DFT results

AlB2-type zirconium diboride by PBE => lowest zone-center optical phonon frequency (negative if imaginary) 448.4 cm^-1
GeSi₅ (C2/m) by HSE06 => calculated band gap E_g 1.2 eV